Simulation summary

With DFT-HSE06, we obtain for a (010) film of VHf3NbC5 (about 9 Å thick (on the ordered crystal's own axes), with Ta for the outermost Nb) a calculated band gap of 0.00 eV.

With PET-OMAD-S (machine-learned potential), we obtain for a neutral silicon antisite on the gold site (Si_Au) (next to 3 Au) in Ba2Au3Si (barium gold silicide) [#25] (relative to the pure elements, supercell of 24 atoms) a defect formation energy of 0.00 eV.

Calculations on Ti4Si5Ge3 [#8] with SG4 yield an energy of formation of -0.67 eV per atom.

Calculations on the Rh-Co-Ru-Ni compound Rh2CoRu5Ni4 [#8] with DFT-r2SCAN yield an energy of formation of 0.14 eV per atom.

With DFT-HSE06, we obtain for As substituting for Al in Hf3AlN [Cmcm] (1 in 6) (remark: doubtful: it includes the strain energy of another functional's geometry) a substitution energy of -1.22 eV.

With DFT-PBEsol, we obtain for the (10-10) surface of Fe2Co3Ge (iron cobalt germanide) [#164] (10.3 Å thick) a work function of 4.55 eV.

Calculations on molybdenum incorporated on the ruthenium sublattice (Mo_Ru) in V-Mn-Ru-Zn compound VMnRuZn [#216] (sublattice concentration 1/8) with DFT-PBEsol (remark: doubtful) yield a substitution energy of 1.15 eV.

With DFT-PBEsol, we obtain for the (100) surface of In5P3Sb2 [C2] (19.4 Å film) an ionization potential of 4.40 eV.